Calculated properties

crystal, symmetry, theory, result
Ba2Hf3O12Pb2Zr, "P-4m2, No. 115", HSE06 hybrid DFT, density 8.707 g/cm³; mean distance to the nearest neighbour 2.249 Å; lattice constant a 5.880 Å; lattice constant c 8.316 Å; mean distance from Hf to its 6 nearest neighbours 2.077 Å; mean distance from Zr to its 6 nearest neighbours 2.084 Å
CoFe3Ni12, "Amm2, No. 38", r2SCAN meta-GGA, density 8.956 g/cm³; mean distance to the nearest neighbour 2.459 Å; lattice constant a 4.961 Å; lattice constant b 4.962 Å; lattice constant c 14.02 Å; mean distance from Co to its 12 nearest neighbours 2.472 Å
BiInPd2Sb, "C2/m, No. 12", r2SCAN meta-GGA, density 9.612 g/cm³; mean distance to the nearest neighbour 2.738 Å; lattice constant a 13.60 Å; lattice constant b 4.379 Å; lattice constant c 9.989 Å; β of the conventional cell 130.1 °
O8RhSSe, "Cm, No. 8", rev-vdW-DF2, density 3.765 g/cm³; mean distance to the nearest neighbour 1.626 Å; lattice constant a 9.004 Å; lattice constant b 7.226 Å; lattice constant c 4.696 Å; β of the conventional cell 99.20 °
Sc2Co3Ge, P63/mmc, DFT (PBEsol), density 6.966 g/cm³; mean distance to the nearest neighbour 2.503 Å; lattice constant a 4.972 Å; lattice constant c 7.558 Å; mean distance from Sc to its 16 nearest neighbours 2.875 Å
BiHf4Sb3Ti8, "Cm, No. 8", r2SCAN meta-GGA, density 8.797 g/cm³; mean distance to the nearest neighbour 2.840 Å; lattice constant a 7.891 Å; lattice constant b 7.896 Å; lattice constant c 10.31 Å; β of the conventional cell 101.0 °
AsBe2Sb3SiSn, "P1, No. 1", r2SCAN meta-GGA, density 5.045 g/cm³; mean distance to the nearest neighbour 2.405 Å; lattice constant a 5.837 Å; lattice constant b 5.841 Å; lattice constant c 7.142 Å; mean distance from As to its 4 nearest neighbours 2.406 Å
Co2NiPt2Rh2, "Pm, No. 6", DFT (PBEsol), density 14.21 g/cm³; mean distance to the nearest neighbour 2.547 Å; lattice constant a 4.580 Å; lattice constant b 2.647 Å; lattice constant c 14.97 Å; β of the conventional cell 95.87 °
BaPb4STe4, "Immm, No. 71", HSE06 hybrid DFT, density 7.284 g/cm³; mean distance to the nearest neighbour 3.199 Å; lattice constant a 4.609 Å; lattice constant b 6.473 Å; lattice constant c 23.05 Å; mean distance from Te to its 6 nearest neighbours 3.283 Å
Au12Nb2NiZn, "I4/mmm, No. 139", r2SCAN meta-GGA, density 16.31 g/cm³; mean distance to the nearest neighbour 2.848 Å; lattice constant a 5.710 Å; lattice constant c 16.70 Å; mean distance from Ni to its 12 nearest neighbours 2.867 Å; mean distance from Zn to its 12 nearest neighbours 2.877 Å
HfV3, "Fm-3m, No. 225", r2SCAN meta-GGA, density 9.007 g/cm³; mean distance to the nearest neighbour 2.707 Å; lattice constant a 6.252 Å; mean distance from V to its 8 nearest neighbours 2.707 Å; mean distance from Hf to its 8 nearest neighbours 2.707 Å
Ba4Te3SeS4, Cm, r²SCAN+D3(BJ), density 4.838 g/cm³; mean distance to the nearest neighbour 2.697 Å; lattice constant a 8.912 Å; lattice constant b 8.839 Å; lattice constant c 10.36 Å; β of the conventional cell 106.6 °